DFT results

crystal; space group; method; computed band gap [eV]
chalcopyrite MgSiSb2; -; WC; 0.76
tetragonal K2PbSnF6; P4/mmm; WC; 2.01